First-principles data

Zr5CoAl3 (#193); PBE; net magnetic moment: 0.00 μB/atom
InAl5N6 (#146); PBEsol; static dielectric constant: 9.3
InScNP (P3m1), +2.25% biaxial strain in the (0001) plane, other dimensions held; PBE; calculated band gap: 0.99 eV
Pb2TiMnO6 (P4/mmm), -1.6% uniaxial strain along [110]; CHGNet 0.3.0 (machine-learned potential); volume: 12.2 Å³/atom
HfTaSi2 (#47); PET-OMat-S (machine-learned potential); formation energy: -0.32 eV/atom
Na3YCl6 (Fm-3m); PBEsol; energy relative to the P21/c structure: 137.9 meV/atom
ordered Sc0.2Ga0.4Al0.4N (#160), at 2.5 GPa; LDA; hole mass (harmonic mean over directions): 0.701 m_e
PbPtS4 (#164); PBE+D3(BJ); formation energy: -0.26 eV/atom